DFT results

| Compound | Space group | Case | Theory | Remark | Result |
|---|---|---|---|---|---|
| Mg$_{2}$TiPd$_{9}$ | P4/mmm | W$_{Ti}$ center, substituted fraction x = 1/4 | DFT-HSE06 | - | mean density of states in a window of roughly ±0.4 eV centred on E$_{F}$ 0.565 states/eV per atom |
| ε-HFeO$_{2}$ | Pmn2$_{1}$ | (100) surface, 8.3 Å slab | DFT-r2SCAN | - | IP 5.87 eV |
| MgSc2O | R3m | - | DFT (LDA) | - | computed band gap 0.00 eV |
| TiCoAl2 | R-3m | (11-20) surface, 8.3 Å film | DFT-PBEsol | - | magnetic moment 0.30 μB per atom |
| Ir4PtAl5 | P4/mmm | (110) surface, 8.3 Å film | DFT (LDA) | doubtful: it includes the strain energy of another functional's geometry | surface energy per unit area 2.52 J m-2 |
| HfPd$_{2}$Au | P4/mmm | (110) surface, 9.7 Å slab | MACE-MPA-0 (machine-learned potential) | - | surface energy per unit area 1.08 J m-2 |
| YRh3Sn2 | P6mm | - | SCAN+rVV10 | - | mean density of states in a window of roughly ±0.4 eV centred on E$_{F}$ 0.316 states/eV per atom |
| Sn$_{5}$S$_{4}$Se$_{6}$ | P3m1 | In$_{Sn}$ center (site 4 of 5), substituted fraction x = 1/15 | r²SCAN+rVV10 | - | energy of substitution 0.45 eV |
| IrCuZn6 | Pmm2 | - | DFT-r2SCAN | - | mean density of states in a window of roughly ±0.4 eV centred on E$_{F}$ 0.282 states/eV per atom |
| FeGaAl | I4mm | (110) surface, 10.7 Å film | DFT (LDA) | - | magnetic moment 0.36 μB per atom |
| CsH$_{4}$AlO$_{2}$F$_{4}$ | C2/c | V$_{F}$[0] center (site 1 of 2), 24-atom cell, μ$_{i}$ = μ$_{i}$(pure element) | DFT-r2SCAN | doubtful: a label or description may not fit the structure that was computed | ΔE$_{f}$ 6.82 eV |
| Cs$_{3}$RbAu$_{4}$O$_{4}$ | Imm2 | - | DFT-HSE06 | - | K$_{0}$ 25 GPa |
| RbCrF$_{6}$ | R$\bar{3}$ | (11$\bar{2}$0) surface, 3.8 Å slab | rMS-RPBEl | doubtful: it includes the strain energy of another functional's geometry | surface energy per unit area 0.00 J m-2 |
| V$_{6}$Cr$_{2}$Mo$_{3}$In | Immm | - | r²SCAN+rVV10 | - | mean density of states in a window of roughly ±0.4 eV centred on E$_{F}$ 0.768 states/eV per atom; formation energy referenced to the Immm phases of V$_{6}$Cr$_{5}$In and V$_{6}$Mo$_{5}$In 6.127 meV/atom |
| La4PdPSe2 | No. 10 | - | rev-vdW-DF2 | - | computed band gap 0.00 eV |
| TaWO$_{4}$ | Pmn2$_{1}$ | (100) surface, 8.3 Å slab | DFT (LDA) | - | WF 3.85 eV |
| HgZn$_{2}$S$_{3}$ | Cmc2$_{1}$ | (010) surface, 10.2 Å slab | DFT-r2SCAN | - | surface energy per unit area 0.46 J m-2 |
| MgAgSn | F$\bar{4}$3m | (110) surface, 9.1 Å slab | r²SCAN+SOC | - | mean density of states in a window of roughly ±0.2 eV centred on E$_{F}$ 0.563 states/eV per atom |
| CaPd$_{2}$PAs | I4mm | - | r²SCAN+SOC | - | mean density of states in a window of roughly ±0.4 eV centred on E$_{F}$ 0.388 states/eV per atom |
| Sc$_{5}$SiSeS$_{3}$ | Cm | - | DFT-PBEsol | - | K$_{0}$ 98 GPa |
| SrCaTe$_{4}$ | P4/nbm | V$_{Ca}$[0] center, supercell of 24 atoms | DFT-r2SCAN | - | average outward relaxation of the first-neighbor shell around the defect 0.019 Å; largest displacement of a host atom 0.182 Å |
| pyrite PtN$_{2}$ | - | Mn$_{Pt}$ center, 25% Mn-doped | MGGAC | - | net spin magnetization integrated over the cell 3.001 μ_B; largest local magnetic moment (spin contribution) 3.300 μ_B |
| Zr$_{2}$RuPd | P4/mmm | (110) surface, 6.8 Å slab | WC | - | computed band gap 0.00 eV |
| Pb$_{2}$Sn$_{4}$S$_{3}$Se$_{3}$ | P$\bar{3}$m1 | (10$\bar{1}$0) surface, 3.6 Å slab | DFT-PBEsol | - | conduction band minimum below the vacuum level 4.05 eV |
| TiVS$_{3}$ | P2$_{1}$/m | (010) surface, 9.7 Å slab | DFT-r2SCAN | - | WF 5.04 eV |
| In$_{3}$Al$_{2}$P$_{4}$As | C2 | (100) surface, 4.5 Å slab | DFT-r2SCAN | - | conduction band minimum below the vacuum level 4.48 eV |
| Ni3GaTe2 | P63/mmc | sheet, 2 layers | r²SCAN+D3(BJ) | - | WF 4.37 eV |
| Cu$_{3}$NbS$_{3}$Se | R3m | - | vdW-DF3-opt2 | - | computed widest band gap in the vicinity of the Fermi level 1.548 eV; computed HOMO-LUMO energy gap ΔE$_{HL}$ 1.548 eV |
| PtTa$_{2}$S$_{4}$Se$_{2}$ | - | Cl$_{Se}$ center in a sheet, substituted fraction x = 1/10 | DFT-r2SCAN | - | unit cell dimension a 3.339 Å; lattice parameter b 18.47 Å; separation of the outermost nuclei along the surface normal 3.532 Å; average distance from the dopant site to its 3 nearest neighbors 2.567 Å; change in the in-plane area per atom -0.002 % |
| CdZn$_{2}$Se$_{3}$ | Cc | - | DFT-r2SCAN | - | atomic volume 24.6 A^3/atom |
| RbCu$_{2}$Br$_{3}$ | Cmcm | Cu$_{i}$[0] center, supercell of 24 atoms | DFT-HSE06 | - | computed widest band gap in the vicinity of the Fermi level 1.550 eV; computed HOMO-LUMO energy gap ΔE$_{HL}$ 0.531 eV; net spin magnetization integrated over the cell 1 μ_B; largest local magnetic moment (spin contribution) 0.186 μ_B |
| Fe$_{2}$PtNi | I4/mmm | (100) surface, 5.5 Å slab | DFT-PBEsol | - | computed band gap 0.00 eV |